First-principles data

At the PBEsol on HSE06 geometries level, the point defect Mn_i in diamond cubic Si (charge 0, spin 3/2, about C3v symmetry, nucleus: Si with 4 Si at 2.35 to 2.36 Å, 4.5 Å from the atom with the most spin, mean of 6 alike) (remark: the isotropic part lacks core polarization) shows a ²⁹Si a_iso of 1.94 MHz and an A_dip(²⁹Si) (A∥ = A_iso + 2A_dip) of -0.28 MHz. At the PBEsol on HSE06 geometries level, the H_i–H_i complex in β-Si3N4 (charge -1, spin 1/2, about Cs symmetry, nucleus: Si with 4 N at 1.74 to 1.85 Å, with the most spin, mean of 2 alike) (remark: this charge is never the stable one; the isotropic part lacks core polarization) shows a ²⁹Si a_iso of -73.9 MHz and an A_dip(²⁹Si) (A∥ = A_iso + 2A_dip) of -22.3 MHz. At the DD-PBE0 on HSE06 geometries level, interstitial B in 4H-SiC in P63mc (4H polytype, charge +2, spin 1/2, about C3v symmetry, nucleus: Si with 4 C at 1.88 to 1.91 Å, 3.93 Å from the atom with the most spin, mean of 3 alike) (remark: the isotropic part lacks core polarization) shows a ²⁹Si a_iso of -7.16 MHz and an A_dip(²⁹Si) (A∥ = A_iso + 2A_dip) of -0.37 MHz. According to DD-PBE0 on HSE06 geometries, the N_O–N_O complex in α-quartz SiO2 (charge -1, spin 1/2, about C1 symmetry, nucleus: Si with 1 N at 1.63 Å and 3 O at 1.64 to 1.65 Å, 3.56 Å from the atom with the most spin) (remark: HSE06, which gave the structure, may spread the hole too far; the isotropic part lacks core polarization) has a ²⁹Si a_iso of 13.8 MHz and an A_dip(²⁹Si) (A∥ = A_iso + 2A_dip) of -1.67 MHz.